Simulation summary

isolated slab with 6 metal-atom layers built from bulk P42/nmc Hf0.5Zr0.5O2 in the (101) orientation, indexed on a 3.6 × 3.6 × 5.2 Å cell, Hf and Zr in alternate planes, 1×2 cell, bare, doped with 2 Y for Hf and 1 O vacancy per 90 Å² cell, dopants in the second cation layer at the face with the lower vacuum level before doping
functional: r2SCAN on r2SCAN+rVV10 geometries
remark: the same calculation in r2SCAN+rVV10 missed its lab check
yttrium segregation energy with respect to the slab center (negative values favor segregation): -0.514 eV per Y

vacuum-separated ZrO2 (001) slab containing 6 cation layers and constructed from the monoclinic structure (space group P21/c), 2x1 cell, bare film, Y-doped at 1 Zr sites with 1 interstitial H, cell area 54 Å², dopants in the 2nd cation layer
functional: r2SCAN on r2SCAN+rVV10 geometries
remark: the same calculation in r2SCAN+rVV10 missed its lab check
yttrium segregation energy with respect to the slab center (negative values favor segregation): -0.685 eV per Y